DFT results

HfZr2TiO8 [Pm], -0.5% axial strain in the [001] direction by DFT-PBEsol -> lattice constant a 6.365 Å, lattice constant b 3.949 Å, lattice constant c 9.415 Å, density 3.766 g/cm³, mean distance to the nearest neighbour 1.933 Å, shortest distance from O to its first shell of neighbours 1.800 Å
HfPtSi [F-43m] by DFT-PBEsol -> computed smallest direct gap 2.141 eV
W2TeMoO12 [Pmmm], P = 4.5 GPa by DFT-PBEsol -> volume 13.4 Å³ per atom
inverse spinel magnesium gallate [Imma], -1.6% axial strain in the [010] direction by GLLB-SC -> electron effective mass 0.32 electron masses
Hf3Zr3SiN7 [I4mm] by DFT-PBE -> density of states within about 0.4 eV of the Fermi level 0.308 states/eV per atom
InGa3Al2N6 [Cm], +2% axial strain in the [010] direction by DFT-r2SCAN -> volume 11.8 Å³ per atom
Hf3TiN4 [Pm-3m], +1% axial strain in the [111] direction by DFT-PBE -> volume 11.4 Å³ per atom
Ag2Cu2TeO6 [C2/m] by revPBE+D3(BJ) -> largest spin moment on one atom 0.705 μB
8H-silicon carbide by optB88-vdW -> electron effective mass 0.39 electron masses; vs observed: SiC (α, wurtzite, P63mc): electron mass 0.6 m_e
InAlO3 [P63/mmc], -2% biaxial strain in the (0001) plane by DFT-PBEsol -> lattice constant a 3.189 Å, lattice constant c 12.10 Å, density 5.914 g/cm³, mean distance to the nearest neighbour 1.928 Å, shortest distance from O to its first shell of neighbours 1.841 Å, longest distance from O to its first shell of neighbours 1.900 Å
In2GaN2Sb [P3m1] by PET-MAD-S 1.6 (machine-learned potential) -> lowest optical phonon at the zone centre (negative if imaginary) 30.61 cm⁻¹
VSi5C6 [P3m1], spins alternating (10-10) planes by DFT-PBEsol -> magnetic moment 0.00 μB per atom